Calculated properties

* Ir(CO)3 adspecies on the Si-terminated (011) surface of IrSi (cell axes b < a < c): rev-vdW-DF2 minimum adsorbate–surface Ir–Si distance 2.42 angstrom, shortest iridium-iridium bond from adsorbate to surface 2.77 angstrom, minimum adsorbate–surface C–Ir distance 1.97 angstrom, minimum adsorbate–surface O–Si distance 1.94 angstrom, d_max(Ir-C) within the adsorbate 2.09 angstrom, d_max(C-O) within the adsorbate 1.27 angstrom